First-principles data

| Formula | Symmetry | System | measured | Theory | Remark | Maximum zone-center phonon frequency (no LO-TO splitting) [cm-1] |
|---|---|---|---|---|---|---|
| cuprite (Cu2O) | - | +0.75% uniaxial strain along [001] | unstrained Cu2O (Pn-3m): highest zone-centre phonon 79 meV, or 637 cm⁻¹ (Γ4- (Γ15-) mode) | LDA+U | without LO-TO splitting | 687 |
| KCaF3 | Pm-3m | - | - | GGA-PBE | without LO-TO splitting | 402 |
| hcp Mg | P63/mmc, hexagonal | - | highest zone-centre phonon 7.23 THz (hcp, 290 K, Γ3+ mode, from force-constant fit to measured phonon data) | GGA-PBE | without LO-TO splitting | 265 |
| Zn2AsBr | P3m1 | - | - | GGA-PBEsol | without LO-TO splitting | 259 |
| LaI3 | P63/m, hexagonal | - | - | GGA-PBE | without LO-TO splitting | 118 |
| YOCl | P4/nmm | - | - | GGA-PBEsol | without LO-TO splitting | 521 |
| Tl | P63/mmc | +1% biaxial strain in the (0001) plane, other dimensions held | - | r²SCAN | doubtful: the k-mesh, or the interpolation on it, may be too coarse; without LO-TO splitting | 82 |
| PdPtFe | P3m1, trigonal | - | - | PET-OMat-S (machine-learned potential) | not the ground state; without LO-TO splitting | 259 |
| Ni4Pd2Co3Fe3 | Cm, monoclinic | - | - | EAM (force field) | without LO-TO splitting | 283 |
| rock-salt SnSb | Fm-3m, cubic | - | - | GGA-PBE | without LO-TO splitting | 73 |
| BeKSb | P63/mmc, hexagonal | - | - | PET-MAD-S 1.6 (machine-learned potential) | without LO-TO splitting | 485 |
| Al2PSb | P3m1, trigonal | -3% uniaxial strain along [11-20] | - | PBE+D4 | without LO-TO splitting | 425 |